monoclinic Na6SnWO8 (space group P2, #3), +2.4% biaxial strain parallel to (001), zero out-of-plane strain
functional: DFT-PBEsol
computed direct gap Eg,dir: 2.508 eV

rhombohedral NaYS2 (space group R-3m, #166)
functional: hybrid DFT (HSE06)
computed direct gap Eg,dir: 4.202 eV